First-principles data

Within HSE12, As1 Sc2 Te1 (P6₃/mmc) is found to have a calculated energy band gap of 0.00 eV.
Within HSE06, In2Al2PSb3 (Cm) is found to have a calculated energy band gap of 0.88 eV.